Computed values

Crystal, Space group, Functional, K0 [GPa]
Fr2NaLi3P2, Pm, PET-MAD-S 1.6 (machine-learned potential), 21
Mg3ZnAg2F10, Cm, PET-MAD-S 1.6 (machine-learned potential), 75
Y2LuScO6, P21/c, PBEsol, 168
Y3GaSe2, Immm, MACE-MPA-0 (machine-learned potential), 68
Hf3Co2Au3, P-62m, PBEsol, 174
MnNi6Ga, P-6m2, PBEsol, 202
V8Al4CN3, P-3m1, HSE06, 199
Ag4TeSeS6, P1, PET-MAD-S 1.6 (machine-learned potential), 30
NbWMo2C2, P21, SevenNet-l3i5 (machine-learned potential), 246
InPd4Bi3, Imm2, r2SCAN, 100
Na2TaNbO6, R3, PBEsol, 126
Ta2SiGe3, Amm2, PET-OMat-S (machine-learned potential), 147